We ran r2SCAN+rVV10 on LiMn3S4F2 in P-3m1, #164 ([11-20] axis strained by +2%, remaining dimensions unchanged) and found that its mean distance to the closest neighbouring atom is 2.310 Å, its min. S–1NN distance is 2.349 Å and its longest S bond length in the first coordination shell is 2.597 Å.